Computed values

1. cubic InAs (indium monoarsenide) [F-43m], held under 4 GPa hydrostatic compression: RPBE lattice constant a 6.098 Å [lab value: InAs (zincblende, F-43m) at ambient pressure: a = 6.04 Å (293 K)]
2. bare Ir(111), band of the up-and-down vibration of H bonded to three Ir (one mode per cell) at the reacting site after the step Ru(EtCp)2 → C14H17Ru* + H* (Ru(EtCp)2 dissociates at a C-H bond of an ethyl's CH3), 1.0 nm² cell: PBEsol (remark: not checked against measurements; the product may have lower forms) infrared intensity (per cell, field normal to the surface) 0.0 km/mol